First-principles data

With r2SCAN+rVV10, we obtain for a surface Al atom (bonded to 3 O, and to Cl of the adsorbate; 0.5 Å above the adsorbate-free surface's top heavy atom) beside reacted WOCl4 (split into Cl2OW (on Al and O) and 2 × Cl (on Al)) on bare, unpassivated (0001) surface of the α polymorph of Al2O3 (coverage 0.73 per nm²) (remark: other products may be lower) a shortest bond length Al-O of 1.75 Å, a longest bond length Al-O of 1.77 Å and a bond length Al-Cl (to the adsorbate) of 2.13 Å.